Calculated properties

crystal	space group	case	theory	result
Y3TeSe2	P-3m1	-	r2SCAN+rVV10	reflectance (450 nm) 10 %; reflectance (550 nm) 48 %; reflectance (633 nm) 65 %; reflectance (650 nm) 68 %
KFePuS₃	P2₁/m	-	r2SCAN+rVV10	band centre from the valence band top (filled shells, Pu 5f) -0.96 eV; electrons per atom (filled shells, S 3p) 4.7; band centre from the valence band top (filled shells, S 3p) -3.34 eV
Y₃Mg₇Pt₄	C2/m	-	DFT (r2SCAN)	plasma frequency 3.77 eV; rms Fermi velocity 4.57 ×10⁵ m/s; resistivity times mean free path 17.3 ×10⁻¹⁶ Ω m²; lowest plasma frequency 2.96 eV; highest plasma frequency 4.79 eV; resistivity times mean free path along best axis 11.0 ×10⁻¹⁶ Ω m²
TlLu₂CuS₄	Cmcm	-	DFT (r2SCAN)	nearest neighbours (Cu–S) 2.31 Å; nearest neighbours (Lu–S) 2.65 Å; nearest neighbours (Tl–S) 3.09 Å
RaGdMn₂O₅	P4/mmm	-	r2SCAN+U	mean Bader charge (Ra) 1.59 e; mean Bader charge (Gd) 2.16 e; mean Bader charge (Mn) 1.58 e; mean Bader charge (O) -1.38 e
SnSbAs2	Cm	-	r2SCAN+rVV10	absorption of a small sphere in water (400 to 700 nm) 6.6 μm²/μm³; absorption of a small sphere in water (700 to 1350 nm) 2.2 μm²/μm³
RuGe2	C2/m	99Ru Mössbauer spectrum	DFT (r2SCAN)	isomer shift against Ru metal (Ru) -0.45 mm/s; quadrupole coupling (Ru) 0.64 mm/s; field gradient Vzz (Ru) 8.20 ×10²¹ V/m²; field gradient's asymmetry (Ru) 0.77
Tl2HgF4	Cmmm	-	DFT (r2SCAN)	electron mass (along b) 0.53 m_e; electron mass (along a) 0.63 m_e; electron mass (along c) 0.73 m_e